DFT results

## HfNbMn2 [Fm-3m]
optB88-vdW results
remark: doubtful: it includes the strain energy of another functional's geometry
enthalpy of formation: -0.17 eV per atom

## Ti2RuPt5 [Pbam], neutral Pt vacancy (site 3 of 3), 32-atom cell, from the pure elements
r2SCAN+SOC results
remark: doubtful: it includes the strain energy of another functional's geometry
E_form: 2.35 eV

## orthorhombic ScY₂N₃ [Cmc2₁, no. 36], neutral H interstitial (Hᵢ), supercell size: 36 atoms, reference: pure elements
DFT (LDA) results
remark: doubtful: it includes the strain energy of another functional's geometry
E_form: 0.49 eV

## tetragonal MnSr₂O₃F(100) slab [P4/nmm, no. 129], thickness t = 7.6 Å
HSE12s results
remark: not the ground state
computed band gap E_g: 2.41 eV

## rhombohedral Te₂As₂Se [R3̄m, no. 166], free-standing 2D crystal, 2 ML
r2SCAN+D3(BJ) results
cleaving energy: 0.36 J/m2

## CsInBr3 [Fm-3m], (110) surface, 16.1 Å film
EV93 results
computed E_g (direct): 1.540 eV

## tetragonal HgCu₂I₄ [P4̄2m, no. 111], S atom occupying an I lattice site (S_I), on 1 of 16 sublattice sites
optB88-vdW results
remark: doubtful: it includes the strain energy of another functional's geometry
substitution energy E_sub: 0.58 eV

## monoclinic Rb₂Si₂Se₅ [C2/c, no. 15]
DFT (PBEsol) results
minimum distance between any two atoms: 2.183 Å